HfNb2TaN4 (Pmm2)
functional: PET-OMAD-S (machine-learned potential)
wavenumber of the lowest-lying optical phonon at the Brillouin zone centre (negative if imaginary): 139.4 1/cm

Ni2La2SiP (P-6m2)
functional: GGA-PBEsol
wavenumber of the lowest-lying optical phonon at the Brillouin zone centre (negative if imaginary): 84.15 1/cm
basal-plane ρ_e-ph at 300 K: 31.82 micro-ohm cm
phonon-limited resistivity along the c axis at 300 K: 510.8 micro-ohm cm
electron-phonon coupling strength λ: 0.326
electron mean free path λ (300 K): 5.647 nm

Be2HgCd2Te5 (R3m)
functional: HSE
computed direct gap E_g,dir: 1.468 eV

In2LaCsI6 (R3)
functional: r²SCAN
wavenumber of the lowest-lying optical phonon at the Brillouin zone centre (negative if imaginary): 19.59 1/cm
ε_∞ (isotropic average): 4.039
n_avg (long-wavelength limit, mean over directions): 2.010

L10 FeNi (P4/mmm)
functional: PBEsol+DMFT
largest paramagnetic-state d-shell local moment at long times: 2.243 Bohr magnetons
highest instantaneous on-site magnetic moment of the d electrons: 2.589 Bohr magnetons

VZrTiSe6 (R3), keeping the TiZrSnSe6 lattice
functional: r2SCAN+SOC
net spin moment: 0.1 Bohr magnetons per atom

Co3Fe2Ge (P-3m1), -3% strain along the [0001] axis, no transverse cell relaxation
functional: WC
density of electronic states g(E) within roughly 0.2 eV on either side of the Fermi level: 0.887 states/eV per atom
DOS spin polarization near E_F: -58.56 %
maximum spin magnetic moment on a single atom: 2.740 Bohr magnetons

ZnHgSSe (Cc)
functional: r2SCAN+D3(BJ)
hole effective mass m_h* harmonically averaged over directions: 0.183 m_0
ΔH_mix relative to Hg2SSe (I-42d) and Zn2SSe (I-42d): 4.836 meV atom⁻¹

Pb4ZnSe2Te3 (I-4m2)
functional: r2SCAN+rVV10+SOC
remark: doubtful: the gap is so narrow that the bands may be crossed or inverted
computed E_g: 0.1 eV

Pt5Mn (Cmmm)
functional: HISS
wavenumber of the lowest-lying optical phonon at the Brillouin zone centre (negative if imaginary): 101.2 1/cm

Cd3HgS2Te2 (R3m)
functional: PET-OMAD-S (machine-learned potential)
remark: without LO-TO splitting
ω_max(Γ): 271 1/cm

Be2Sn2PAs3 (C2)
functional: DSH
computed E_g: 1.4 eV

CrHf2N3 (Immm), biaxial ε_∥ = -1.5%, (001) plane
functional: GGA-PBEsol
density of electronic states g(E) within roughly 0.2 eV on either side of the Fermi level: 0.308 states/eV per atom
DOS spin polarization near E_F: -21.87 %
maximum spin magnetic moment on a single atom: 2.071 Bohr magnetons
mean in-plane normal stress in the tension-positive convention: -8.095 GPa

Ag2AuHf (I4/mmm)
functional: optB88-vdW
V/N: 18 Å3/atom

HfAlYN2 (C2/m)
functional: HSEsol
computed E_g: 0.0 eV

AlInAgZr (Pmmm)
functional: r²SCAN
electron-phonon coupling strength λ: 0.219
electron mean free path λ (300 K): 14.00 nm